Formula	Space group	Case	Method	Remark	Defect formation energy [eV]
Hf4TaSSe9	P1	neutral Se vacancy (site 8 of 9), 30-atom cell, from the pure elements	PET-OMAD-S (machine-learned potential)	doubtful: it includes the strain energy of another functional's geometry	2.7
triclinic In₃Al₃P₅As	P1	neutral arsenic on the indium site (AsIn) (site 1 of 3), 24-atom supercell, referenced to the pure elements	LDA	doubtful: it includes the strain energy of another functional's geometry	1.9
monoclinic Ga₃Al₂As₄Sb	Cm	neutral aluminum monovacancy (VAl) (site 1 of 2), 30-atom supercell, referenced to the pure elements	HSE06	doubtful: it includes the strain energy of another functional's geometry	4.2
monoclinic Y₃Sc₂In₃N₈	C2/m	neutral indium monovacancy (VIn) (site 1 of 2), 32-atom supercell, referenced to the pure elements	vdW-DF-C09	doubtful: it includes the strain energy of another functional's geometry	5.3
CaLa2In	P4/mmm	neutral Ca vacancy, 32-atom cell, from the pure elements	WC	doubtful: it includes the strain energy of another functional's geometry	1.2
orthorhombic Ga₆AlP₃As₄	Imm2	neutral aluminum on the phosphorus site (AlP) (site 3 of 3), 28-atom supercell, referenced to the pure elements	PBEsol	-	2.7
trigonal lithium iodate (LiIO₃)	P3	neutral iodine monovacancy (VI), 30-atom supercell, referenced to the pure elements	PBEsol	-	6.7
tetragonal CaYPd₆	P4/mmm	neutral calcium monovacancy (VCa), 32-atom supercell, referenced to the pure elements	PBEsol	-	3.9
Ba2Zr6O13	C2/m	neutral Zr vacancy (site 2 of 3), 42-atom cell, from the pure elements	mBEEF	doubtful: it includes the strain energy of another functional's geometry	-0.2
Mn4SnO8	C2/m	neutral O vacancy (site 3 of 3), 26-atom cell, from the pure elements	r2SCAN	not the ground state	3.8
La2NiAg	P21/m	neutral La interstitial, 32-atom cell, from the pure elements	PET-OMat-S (machine-learned potential)	-	1.5
monoclinic Cd₄S₃Se	Pm	neutral cadmium self-interstitial (Cdᵢ), 32-atom supercell, referenced to the pure elements	r2SCAN	-	2.3
triclinic Pt₂Au₁₃	P-1	neutral gold monovacancy (VAu) (site 4 of 7), 30-atom host supercell, Au-rich regime	PET-OMAD-S (machine-learned potential)	-	0.7
tetragonal Ca₂RhAu₃Ga₄	P-4m2	neutral rhodium on the gold site (RhAu) (5-fold site), 30-atom supercell, referenced to the pure elements	r2SCAN	-	-0.2
triclinic TiCuAl₂	P1	neutral copper on the aluminum site (CuAl) (next to 9 Al and 3 Cu), 36-atom supercell, referenced to the pure elements	PET-OMAD-S (machine-learned potential)	-	0.0
triclinic Pb₃CdSSe₃	P1	neutral interstitial hydrogen (Hᵢ), 32-atom supercell, referenced to the pure elements	HSE06	doubtful: it includes the strain energy of another functional's geometry	1.3
monoclinic Zr₈C₃N₅	Cm	neutral carbon monovacancy (VC) (site 3 of 3), 48-atom supercell, referenced to the pure elements	HSE06	doubtful: it includes the strain energy of another functional's geometry	1.5
trigonal HfZr₂MoN₄	P3m1	neutral hafnium monovacancy (VHf), 32-atom supercell, referenced to the pure elements	r2SCAN	-	1.8
tetragonal La₂AgCu₃Al₄	P-4m2	neutral aluminum monovacancy (VAl) (site 3 of 3), 30-atom supercell, referenced to the pure elements	PBEsol	-	1.6
orthorhombic Rb₂AgBr₃	Pnma	neutral bromine monovacancy (VBr) (site 2 of 3), 48-atom supercell, referenced to the pure elements	PBEsol	doubtful	3.5
hexagonal TiIrGe	P-62c	neutral germanium on the iridium site (GeIr) (10-fold site), 36-atom supercell, referenced to the pure elements	PBEsol	-	1.6
monoclinic Ge₅Si₇	Pm	neutral silicon monovacancy (VSi) (site 3 of 7), 24-atom host supercell, Si-rich regime	PBEsol	-	2.4
tetragonal Sr₂FeAlO₆	P4/mmm	neutral oxygen monovacancy (VO) (next to 1 Al and 1 Fe), 40-atom supercell, referenced to the pure elements	PBEsol	-	0.9
orthorhombic HfTa₂C₂	Immm	neutral tantalum monovacancy (VTa), 35-atom supercell, referenced to the pure elements	PET-OMat-S (machine-learned potential)	-	4.3